{"compound": "Pd3 Sb1 Sn2", "space_group": "Cmcm, orthorhombic", "method": "r2SCAN meta-GGA", "heat of formation [eV atom⁻¹]": -0.48}
{"compound": "As1 Sr1", "space_group": "Pbca, orthorhombic", "method": "r2SCAN+rVV10", "heat of formation [eV atom⁻¹]": -1.22}
{"compound": "In2 Se4 Sr1", "space_group": "I422, tetragonal", "method": "r2SCAN+rVV10", "band gap pressure coefficient [meV/GPa]": 28.9, "computed slope of E_g versus the natural logarithm of volume [eV]": -0.93, "computed slope of the minimum direct gap vs. ln(V/V_0) [eV]": -0.80, "inverse volume compressibility [GPa]": 32.3}
{"compound": "C8H10F2N6O3", "space_group": "P-1, triclinic", "method": "r2SCAN+rVV10", "CB effective mass m_e* at 7° from the a* direction [mₑ]": 1.2, "effective mass of electrons at an angle of 4° to the crystallographic b axis [mₑ]": 4.5, "m_e* (4° from c*) [mₑ]": 31}
{"compound": "Ca2CuIrO6", "space_group": "P-1", "method": "r2SCAN+U", "Cu 3d orbital occupancy per atom": 9.2, "normalized first moment of the occupied Cu 3d projected density of states about the VBM [eV]": -3.94, "Ir 5d orbital occupancy per atom": 6.1, "normalized first moment of the occupied Ir 5d projected density of states about the VBM [eV]": -5.27, "O 2p orbital occupancy per atom": 5.1, "normalized first moment of the occupied O 2p projected density of states about the VBM [eV]": -3.14}
{"compound": "tetragonal AgInS2", "method": "HSE06 hybrid DFT", "computed electronic band gap [eV]": 1.47, "measured": "band gap = 1.9 eV (chalcopyrite, direct, at unspecified low temperature, electroreflectance)"}
{"compound": "Ag1 Au1 Pd4", "space_group": "Cmmm, orthorhombic", "method": "HSE06 hybrid DFT", "computed electronic band gap [eV]": 0.00}
{"compound": "In1 Sn3", "space_group": "Immm, orthorhombic", "method": "r2SCAN meta-GGA", "mean In Bader volume [Å³]": 25.3, "mean Sn Bader volume [Å³]": 27.8}
{"compound": "Ag2 P1 Rb1 Se4", "space_group": "I-42m, tetragonal", "method": "r2SCAN+rVV10", "formation energy relative to the convex hull [meV per atom]": 14, "atomisation energy per atom [eV atom⁻¹]": 3.15, "density ρ [g/cc]": 5.17}
{"compound": "Ag2Cr2TiSe6", "space_group": "P-31m", "method": "r2SCAN meta-GGA", "conduction-band density-of-states effective mass [mₑ]": 5.4, "effective conduction band density of states (300 K) [cm^-3]": 3.1e+20, "spacing of the two lowest conduction bands in the spin channel of the CBM [eV]": 0.02, "hole effective mass m_h* [mₑ]": 0.42, "effective hole mass for density of states calculations [mₑ]": 0.77, "effective DOS N_v (T = 300 K) [cm^-3]": 1.7e+19}
{"compound": "O9 Si3 Sn1 Sr1", "space_group": "P-6c2, hexagonal", "method": "r2SCAN meta-GGA", "CBM effective mass [mₑ]": 0.51}
{"compound": "Ru2SiB2", "space_group": "I4/mmm", "method": "r2SCAN meta-GGA", "ε_2^inter(0.5 eV)": 13, "ε_2^inter(0.75 eV)": 15, "ε_2^inter(1 eV)": 14, "ε_2^inter(1.25 eV)": 11, "ε_2^inter(1.5 eV)": 9.5, "ε_2^inter(2 eV)": 9.1}
{"compound": "Pd6 Ta1 W1", "space_group": "Pmm2, orthorhombic", "method": "r2SCAN meta-GGA", "ε_1 at 633 nm": 7.3, "imaginary part of the dielectric function at 633 nm": 30}
{"compound": "W3CrB2", "space_group": "Fmm2", "method": "r2SCAN meta-GGA", "unsigned quadrupole coupling constant (QCC) of B [MHz]": 1.19, "maximum boron nuclear quadrupole resonance (NQR) frequency [MHz]": 0.599}
{"compound": "CrV5O12", "space_group": "C2", "method": "r2SCAN+U", "elastic constant C11 [GPa]": 133, "elastic constant C12 [GPa]": 75.4, "elastic constant C13 [GPa]": 40.7, "elastic constant C22 [GPa]": 149, "elastic constant C23 [GPa]": 45.9, "elastic constant C33 [GPa]": 120}
{"compound": "B2 Ge1 O6 Pb1", "space_group": "R-3, rhombohedral", "method": "r2SCAN meta-GGA", "V_zz at the B nucleus [×10²¹ V/m²]": 2.77, "asymmetry parameter η of the B EFG tensor": 0.00, "unsigned quadrupole coupling constant (QCC) of B [MHz]": 2.72, "maximum boron nuclear quadrupole resonance (NQR) frequency [MHz]": 1.36, "V_zz at the O nucleus [×10²¹ V/m²]": -8.38, "asymmetry parameter η of the O EFG tensor": 0.99}
{"compound": "Ca2Pd3P4", "space_group": "I4/mmm", "method": "r2SCAN meta-GGA", "mean Ca Bader volume [Å³]": 13.2, "mean Pd Bader volume [Å³]": 17.9, "mean P Bader volume [Å³]": 20.8}
{"compound": "Cl8 Mn1 Tl5", "space_group": "Cmmm, orthorhombic", "method": "r2SCAN+U+rVV10", "shortest Mn–Cl bond length [Å]": 2.33, "shortest Tl–Cl bond length [Å]": 3.14}
{"compound": "Ag1 Dy1 Sb2", "space_group": "P4/nmm, tetragonal", "method": "r2SCAN meta-GGA", "plasma energy ħω_p [eV]": 4.54, "RMS Fermi velocity [×10⁵ m/s]": 8.24, "ρλ [×10⁻¹⁶ Ω m²]": 22.8, "lowest free-carrier plasma energy [eV]": 2.08, "maximum plasma frequency [eV]": 5.37, "resistivity–mean free path product along the best axis [×10⁻¹⁶ Ω m²]": 17.0}
{"compound": "CuNiSe4", "space_group": "C2/m", "method": "r2SCAN meta-GGA", "unsigned quadrupole coupling constant (QCC) of Ni [MHz]": 1.71, "maximum nickel nuclear quadrupole resonance (NQR) frequency [MHz]": 0.889}
{"compound": "Br6 In1 Rb1 V1", "space_group": "P-31c, trigonal", "method": "r2SCAN+U+rVV10", "formation energy relative to the convex hull [meV per atom]": 25, "density ρ [g/cc]": 3.94}
{"compound": "Al1 Ga1 Ni1 Pd1", "space_group": "F-43m, cubic", "method": "r2SCAN meta-GGA", "heat of formation [eV atom⁻¹]": -0.57}
{"compound": "Sr2CuAu2", "space_group": "C2/m", "method": "r2SCAN meta-GGA", "V_zz at the Cu nucleus [×10²¹ V/m²]": 4.85, "asymmetry parameter η of the Cu EFG tensor": 0.12, "unsigned quadrupole coupling constant (QCC) of Cu [MHz]": 25.8, "maximum copper nuclear quadrupole resonance (NQR) frequency [MHz]": 12.9}
{"compound": "Co1 F2 O3 W1", "space_group": "Cmcm, orthorhombic", "method": "r2SCAN+U", "heat of formation [eV atom⁻¹]": -2.25}